DFT results

Calculations on the (10-10) surface of Pt2B [P63/mmc] (7.6 Å film) with PBE yield an electron work function of 5.25 eV.
Calculations on the (001) Co1 Ge1 Pt1 Si1 surface [P2₁] (11.0 Å film) with PBEsol yield an electron work function of 5.17 eV.
Calculations on the (100) orthorhombic NiGe surface [Pnma] (13.5 Å film) with PBE yield an electron work function of 4.59 eV.
Calculations on the (111) Au1 Co3 surface [Pm3̄m] (4.2 Å film) with PBE yield an electron work function of 4.82 eV.
With PBEsol, we obtain for the (010) surface of Ta3CN2 [Imm2] (4.5 Å film) an electron work function of 4.67 eV.
Calculations on a (0001) film of Co3 Ta1 (about 10 Å thick, with Al for the outermost Co) with r2SCAN (remark: doubtful) yield an electron work function of 4.13 eV.
With PBE, we obtain for the (110) fluorite-type CoSi₂ surface [Fm3̄m] (5.6 Å film) an electron work function of 4.90 eV. As measured, CoSi2 (Fm-3m) has a work function of 4.4 eV (approximate mid-value of reported values).
Calculations on the (010) In2 Mg1 Sb1 surface [Cm] (10.3 Å film) with PBE+D3 yield an electron work function of 4.11 eV.